DFT results

Hf₂TiNi₄Si₄ (Immm), neutral silicon on the nickel site, 33-atom supercell | HSE06 | electronic density of states near the Fermi level (within about 0.4 eV): 0.304 states/eV per atom
MoCo₂Al (P4/mmm), neutral carbon at an interstitial site, 32 atoms per supercell, pure elements as reference | HSE06 (remark: doubtful: it includes the strain energy of another functional's geometry) | E_f: 0.23 eV
Ti₇Nb₃Ga₃Sb₃ (P6̄2m), neutral vacant titanium site (8-fold site), 32-atom supercell | PBEsol | electronic density of states near the Fermi level (within about 0.4 eV): 0.901 states/eV per atom
In₇PAs₄Sb₂ (R3m), neutral vacant arsenic site (site 3 of 4), 42 atoms per supercell, pure elements as reference | PBEsol (remark: doubtful: it relaxed to a cell whose proportions differ from the given one's by over 8%) | E_f: 1.87 eV
In₃Al₃GaP₂As₅ (Cm) | MACE-MPA-0 (machine-learned potential) | longitudinal sound speed in the polycrystalline material: 4.905 km s⁻¹ | transverse sound velocity vt of the polycrystalline aggregate: 2.559 km s⁻¹ | Debye temperature from elastic constants: 291.3 K
Mg₂Cd₄Se₅Te (P1), phosphorus atom occupying a selenium lattice site (site 5 of 5), 1/20 substitution | SG4 | calculated largest spacing between adjacent energy levels near the Fermi level: 0.853 eV | calculated occupied-unoccupied gap: 0.000 eV
AcLaS₄ (Cm) | PET-OMat-S (machine-learned potential) | bulk modulus: 58 GPa
MgTiCuIn, thin film exposing the (110) face, with a thickness of about 11 Å | r²SCAN | electronic density of states near the Fermi level (within about 0.2 eV): 0.900 states/eV per atom